compound  system  method  remark  result
Cl* on Si/Ti-terminated Ti5Si3(0001)  2.1 Cl atoms per nm², energetically preferred site  BEEF-vdW on rescaled rev-vdW-DF2 geometries  the same calculation in rev-vdW-DF2 missed its lab check on pure metals  adsorption energy of Cl from gaseous HCl with release of ½ H2(g), negative for exothermic adsorption -2.61 eV
atomic Cl on the Si-terminated C49-TiSi2(021) surface  axes a < c < b, 1.2 Cl atoms/nm², most stable site  rev-vdW-DF2  this method missed its lab check on pure metals; the real surface would probably be partly covered by its own adatoms  adsorption energy of Cl from gaseous HCl with release of ½ H2(g), negative for exothermic adsorption -1.43 eV
one Ne atom on defective freestanding ML 1H-MoSe2 (single Se vacancy in the top plane)  -  r²SCAN+rVV10  r2SCAN+rVV10 missed its lab check on the few such cases measured  physisorption adsorption energy at the upper-surface minimum, negative if favorable -0.086 eV
one Kr atom on free-standing monolayer h-BN with a 13-atom hole (the three rings about one B) whose 9 rim atoms each carry one H  -  RPBE-D3(0) on r²SCAN+rVV10 geometries  r2SCAN+rVV10 missed its lab check on the few such cases measured  physisorption binding energy Eb (negative for a bound state) -0.161 eV